Simulation summary

Task: estimate the r2SCAN+rVV10 result for monoclinic FePb<sub>2</sub>CsO<sub>6</sub> (C2/m, #12).
Answer: calculated band gap 1.02 eV

Q: What does GGA-PBE give for triclinic HfMn<sub>3</sub>La<sub>4</sub>O<sub>12</sub> (P-1, #2)?
A: The largest atomic moment is 3.95 μB, the magnetisation is 0.00 T and the lead of parallel spins over the best other order is -6 meV per magnetic atom.

Q: What does GGA-PBE give for tetragonal FeLa<sub>2</sub>SrO<sub>5</sub> (I4/mcm, #140)?
A: The density is 6.12 g/cm³, the energy above competing phases is 151 meV/atom, the cohesive energy is 6.04 eV/atom and the states at Fermi level is 0.26 per eV per atom.

Task: estimate the r2SCAN meta-GGA result for Cs3CuCoO4 (P-1).
Answer: energy of formation -1.29 eV per atom

Q: What does r2SCAN meta-GGA give for hexagonal CaLiSb (P6<sub>3</sub>mc, #186)?
A: The volume is 24.7 Å³ per atom.

Q: What does r2SCAN+U give for monoclinic CrRbICl<sub>2</sub> (Pc, #7)?
A: The calculated band gap is 0.60 eV.

Task: estimate the r2SCAN+rVV10 result for hexagonal LaSr<sub>2</sub>N<sub>2</sub> (P6<sub>3</sub>/mmc, #194).
Answer: energy of formation -1.06 eV per atom

Task: estimate the GGA-PBE result for monoclinic Zr<sub>4</sub>GeAsTe<sub>4</sub> (P2/m, #10).
Answer: energy of formation -0.94 eV per atom

Task: estimate the GGA-PBE result for monoclinic Hf<sub>2</sub>GeO<sub>6</sub> (C2/c, #15).
Answer: volume 11.1 Å³ per atom

Task: estimate the GGA-PBE result for tetragonal PtRhMn<sub>2</sub> (P4/mmm, #123).
Answer: net moment 0.00 μB per atom

Task: estimate the r2SCANh result for tetragonal AlLi<sub>2</sub>NaP<sub>2</sub> (I-42d, #122).
Answer: net moment 0.00 μB per atom

Q: What does r2SCAN+U give for orthorhombic MnLiSi<sub>2</sub>O<sub>6</sub> (Cmce, #64)?
A: The density is 3.23 g/cm³.

Q: What does r2SCAN meta-GGA give for cubic perovskite OsKO<sub>3</sub>?
A: The largest atomic moment is 0.98 μB and the magnetisation is 0.00 T.

Task: estimate the DD-r2SCANH with spin-orbit coupling result for monoclinic Cu<sub>4</sub>PbCs<sub>2</sub>S<sub>4</sub> (C2/m, #12).
Answer: excess of the least direct gap over the band gap by DD-r2SCANH 0.15 eV

Task: estimate the r2SCAN meta-GGA result for tetragonal Ti<sub>2</sub>La<sub>3</sub>N<sub>5</sub>Cl<sub>2</sub> (I4/mmm, #139).
Answer: energy of formation -2.07 eV per atom

Task: estimate the GGA-PBE result for MnCl2 (P2/m).
Answer: volume 22.9 Å³ per atom